Ca2Mn3As2O2 (space group I-4m2) was studied in HSE, where its ΔE$_{f}$ equals -1.57 eV/atom.

GaMgScSe2Te2 (space group C2, #5) was studied in PET-MAD-S 1.6 (machine-learned potential), where its ΔE$_{f}$ equals -1.04 eV/atom.

Within r²SCAN, Cs2GeClBr5 (space group I4mm) is found to have a ΔE$_{f}$ of -1.46 eV/atom.

Within HSE, tetragonal MoZr$_{7}$ (space group P4/mmm, No. 123) is found to have a ΔE$_{f}$ of 0.16 eV/atom.

Within r2SCAN+rVV10, Ca3CoO6 (space group C2/m) is found to have a ΔE$_{f}$ of -2.21 eV/atom.

cubic AgIrSc$_{2}$ (space group Fm$\bar{3}$m, No. 225) was studied in SCAN+rVV10, where its ΔE$_{f}$ equals -0.80 eV/atom.

Ti4CoCuAl4 (space group Amm2) was studied in HSE, where its ΔE$_{f}$ equals -0.34 eV/atom.

Within PET-OMat-S (machine-learned potential), tetragonal Al$_{2}$NbMo (space group P4/mmm, No. 123) is found to have a ΔE$_{f}$ of -0.18 eV/atom.

orthorhombic Al$_{3}$NPAs (space group Imm2, No. 44) was studied in vdW-DF3-opt2, where its ΔE$_{f}$ equals -0.64 eV/atom.

orthorhombic CoIrRuW (space group Pmmm, No. 47) was studied in GGA-PBEsol, where its ΔE$_{f}$ equals -0.16 eV/atom.

Within HSE, tetragonal MoTiZr (space group I4mm, No. 107) (remark: doubtful: it includes the strain energy of another functional's geometry) is found to have a ΔE$_{f}$ of 0.03 eV/atom.

tetragonal Hg$_{2}$ZnPbS$_{4}$ (space group I$\bar{4}$2m, No. 121) was studied in LDA (remark: doubtful: it includes the strain energy of another functional's geometry), where its ΔE$_{f}$ equals -0.39 eV/atom.

rhombohedral V$_{2}$Ta$_{2}$C$_{3}$ (space group R3m, No. 160) was studied in GGA-PBEsol, where its ΔE$_{f}$ equals -0.54 eV/atom.

cubic InNiRhHg (space group F$\bar{4}$3m, No. 216) was studied in GGA-PBEsol, where its ΔE$_{f}$ equals -0.09 eV/atom.

hexagonal Cu$_{2}$YSi (space group P6$_{3}$/mmc, No. 194) was studied in r²SCAN, where its ΔE$_{f}$ equals -0.48 eV/atom.

Within RPA@r2SCAN, trigonal Sn$_{2}$AuCo (space group P$\bar{3}$m1, No. 164) is found to have a ΔE$_{f}$ of -0.10 eV/atom.

Within HSE, tetragonal Al$_{3}$P$_{2}$N (space group P$\bar{4}$m2, No. 115) is found to have a ΔE$_{f}$ of -0.78 eV/atom.

Within SevenNet-0+D3(BJ) (machine-learned potential), orthorhombic SnHf$_{2}$GeO$_{8}$ (space group C222, No. 21) is found to have a ΔE$_{f}$ of -2.60 eV/atom.

tetragonal LaRbF$_{4}$ (space group P4/mmm, No. 123) was studied in GGA-PBEsol, where its ΔE$_{f}$ equals -3.69 eV/atom.

Within GGA-PBEsol, tetragonal Pt$_{2}$Ta (space group I4/mmm, No. 139) is found to have a ΔE$_{f}$ of -0.75 eV/atom.

Within LDA, tetragonal Al$_{3}$Ni$_{2}$Cu (space group P4/mmm, No. 123) (remark: doubtful: it includes the strain energy of another functional's geometry) is found to have a ΔE$_{f}$ of -0.56 eV/atom.

orthorhombic Mg$_{2}$Fe (space group Cmcm, No. 63) was studied in HSE, where its ΔE$_{f}$ equals 0.16 eV/atom.

hexagonal ZnGaNi$_{2}$ (space group P6$_{3}$/mmc, No. 194) was studied in r²SCAN, where its ΔE$_{f}$ equals -0.23 eV/atom.

Mg3Cu2ZnSi2 (space group P3m1) was studied in PET-OMat-S (machine-learned potential), where its ΔE$_{f}$ equals -0.02 eV/atom.